DFT results

Formula; Symmetry; System; experimental value; Theory; Remark; Result
2H-gallium phosphide; -; +1% uniaxial strain along [11-20], other dimensions held; -; GFN1-xTB (tight binding); -; lowest optical phonon frequency at Γ (imaginary shown as negative) 72.04 cm⁻¹
KBaF3; Pm-3m; -; -; DFT (PBEsol); -; "volumetric mass density 3.914 g/cm³; ⟨dNN⟩ 2.505 Å; cell length a 4.626 Å; ⟨d⟩ from the K site to its 6 NNs 2.313 Å"
Sr2TiSnO6; P4/mbm; -; -; DFT (PBEsol); -; atomic volume 12.5 Å³ per atom
Sr2HfTiO6; Amm2; +0.75% biaxial strain in the (001) plane; -; r2SCAN meta-GGA; -; atomic volume 13.2 Å³ per atom
ordered Ga0.8Al0.2P; Imm2; -; -; DFT (PBE); -; longest Al–X distance (X = first-shell neighbor) 2.380 Å
PbGeSi14; P-42m; -; -; PET-MAD-S 1.6 (machine-learned potential); -; atomic volume 21.3 Å³ per atom
AsSbI6; -; two-dimensional structure; -; PET-OMat-S (machine-learned potential); without LO-TO splitting; maximum zone-center phonon frequency (no LO-TO splitting) 183 cm⁻¹
Hf4ZrC5; I4/mmm; -; -; PET-OMat-S (machine-learned potential); -; lowest optical phonon frequency at Γ (imaginary shown as negative) 86.51 cm⁻¹
As4SeO; Pc; -; -; rev-vdW-DF2; -; near-Fermi-level density of states (DOS, window half-width ≈ 0.4 eV) 0.340 states/eV per atom
TiAl (titanium aluminide); P-6m2; +0.8% biaxial strain in the (11-20) plane; unstrained TiAl (P4/mmm): density = 3.9 g/cm³; DFT (PBE); -; "cell length a 2.890 Å; unit-cell parameter c 4.682 Å; volumetric mass density 3.705 g/cm³; ⟨dNN⟩ 2.849 Å; minimum first-shell coordination distance d_min of Ti 2.849 Å; longest Ti–X distance (X = first-shell neighbor) 2.890 Å"
LaYAl2O6; I-42m; -2% biaxial strain in the (001) plane; -; optB86b-vdW; doubtful; directionally averaged hole effective mass (harmonic mean) 0.982 m_e
MnZnBr4; P2/m; -; -; rev-vdW-DF2; -; atomic volume 25.8 Å³ per atom